- orthorhombic ordered In0.2Ga0.8P [Imm2], +4.5% strain along the [100] axis, no transverse cell relaxation: WC hole eff. mass (directional harmonic avg.) 0.164 m₀
- rutile ZnF2 [P42/mnm], +1.6% uniaxial strain along [100]: LDA (VWN) (remark: doubtful) hole eff. mass (directional harmonic avg.) 3.071 m₀
- tetragonal BaPbSn2O6 [P4/mmm], in the unit cell of BaPbTi2O6: MS2 hole eff. mass (directional harmonic avg.) 0.914 m₀
- tetragonal PbVO3 [P4mm]: r²SCAN (remark: doubtful) hole eff. mass (directional harmonic avg.) 6.726 m₀
- rhombohedral Sc3AlO6 [R3]: PBE (remark: doubtful) hole eff. mass (directional harmonic avg.) 1.361 m₀
- wurtzite cadmium selenide, -1.2% (0001) biaxial strain: r²SCAN hole eff. mass (directional harmonic avg.) 0.270 m₀, E_strain 2.409 meV per atom, half-trace of the in-plane stress tensor (compression negative) -1.007 GPa [experiment: unstrained CdSe (P63mc): hole mass = 0.6 m_e (density-of-states)]
- orthorhombic BiGaO3 [Imma]: PBEsol hole eff. mass (directional harmonic avg.) 1.175 m₀, ΔE relative to Pm-3m -120.7 meV per atom
- BaSrZn2O2S2 [Amm2], -2.25% biaxial strain in the (001) plane, other dimensions held: PBEsol hole eff. mass (directional harmonic avg.) 0.625 m₀, half-trace of the in-plane stress tensor (compression negative) -4.361 GPa
- tetragonal ordered In0.5Al0.5Sb [P-4m2], -1% (110) biaxial strain: PBEsol hole eff. mass (directional harmonic avg.) 0.084 m₀, E_strain 1.410 meV per atom, half-trace of the in-plane stress tensor (compression negative) -0.706 GPa
- rhombohedral MgScGaO4 [R3m], +3% (0001) biaxial strain, out-of-plane dimension fixed: r²SCAN hole eff. mass (directional harmonic avg.) 1.478 m₀, E_strain 23.20 meV per atom, half-trace of the in-plane stress tensor (compression negative) 10.64 GPa
- Li2Nb4O11 [C2/m], at 9 GPa: rev-vdW-DF2 (remark: doubtful) hole eff. mass (directional harmonic avg.) 1.844 m₀
- Al2SbBi [Pm], Pm order with 44% unlike pairs: PBEsol hole eff. mass (directional harmonic avg.) 0.072 m₀
- monoclinic Se3Cl2 [P21/c], uniaxial strain ε = +1.2% along [100]: PBEsol+D3(BJ) (remark: doubtful) hole eff. mass (directional harmonic avg.) 1.583 m₀
- SrAl2TiO6 [R32]: GLLB-SC hole eff. mass (directional harmonic avg.) 1.638 m₀
- NaSnClBr2 [P4/mmm]: PBE hole eff. mass (directional harmonic avg.) 0.059 m₀
- cubic rubidium cadmium fluoride [Pm-3m], -2.25% (110) biaxial strain, out-of-plane dimension fixed: PBE (remark: doubtful) hole eff. mass (directional harmonic avg.) 0.973 m₀